[MACE-MPA-0 (machine-learned potential)] Rb2AsPS4 (P1): K_0 = 12 GPa